Zr4NbC5 (R-3m), neutral Zr vacancy (site 1 of 2), 30-atom cell, μ_i = μ_i(pure element)
functional: hybrid DFT (HSE06)
remark: doubtful: it includes the strain energy of another functional's geometry
formation enthalpy: 9.1 eV

MgLa2Ge2 (P4/mbm), neutral Mg vacancy, 30-atom cell, μ_i = μ_i(pure element)
functional: hybrid DFT (HSE06)
remark: doubtful: it includes the strain energy of another functional's geometry
formation enthalpy: 1.8 eV

RbMg4Bi3 (P4/mmm), neutral native Mg interstitial, 32-atom cell, μ_i = μ_i(pure element)
functional: DFT (r2SCAN)
remark: doubtful
formation enthalpy: 1.4 eV

MgSn2O3 (Pmmn), neutral native Mg interstitial, 24-atom cell, μ_i = μ_i(pure element)
functional: rVV10
formation enthalpy: -0.8 eV